Calculated properties

MgAuP [P4/nmm] by LDA → ΔHf -0.3 eV atom⁻¹
scandium vanadate [Cmcm] by HSE → ΔHf -3.0 eV atom⁻¹
PdAuAgIn [P42/mmc] by HSE → ΔHf -0.3 eV atom⁻¹
GaAl5N6 [P31m] by HSE (remark: doubtful: it includes the strain energy of another functional's geometry) → ΔHf -1.4 eV atom⁻¹
Sn2TeSe4S2 [C2] by LDA (remark: doubtful: it includes the strain energy of another functional's geometry) → ΔHf -0.3 eV atom⁻¹
LiFeZrSnO6 [R3] by OFR2 (remark: not the ground state; doubtful: the cell isn't fully relaxed) → ΔHf -2.1 eV atom⁻¹
Cu2PtNi [Pmmm] by GGA-PBEsol → ΔHf 0.0 eV atom⁻¹
VNi5 [Cmmm] by r²SCAN → ΔHf -0.1 eV atom⁻¹